trigonal BaZnO₂(101̄0) on an orthorhombic BeSiN₂(100) substrate / r2SCAN+rVV10 / work of separation: 2.65 J/m² / shortest distance across: 1.62 Å / interface dipole: -2.64 eV